Simulation summary

When W(NtBu)2(NMe2)2 adsorbed on bare Si(100), with buckled dimers (p(2×2)) (coverage 0.42 per nm², intact) is calculated with r²SCAN+rVV10 (remark: the gap nearly closes, so it's sensitive to the cell and method), the vacuum energy level shift on adsorption is -1.18 eV and the modulus of the adsorbate's Hirshfeld-projected spin magnetic moment is 0.89 μB.

When Si5H12-adsorbed hydroxylated α-Al2O3 (0001) surface, 15.3 bridging OH groups/nm² (non-dissociative adsorption, θ = 0.73 nm⁻²) is calculated with r²SCAN+rVV10, the vacuum energy level shift on adsorption is 0.17 eV.

When Si2H6 adsorbed on amorphous HfO2 with 6.7 OH per nm² (coverage 0.84 per nm², intact) is calculated with r²SCAN+rVV10 (remark: one small patch, and a learned potential made the glass), the vacuum energy level shift on adsorption is -0.07 eV.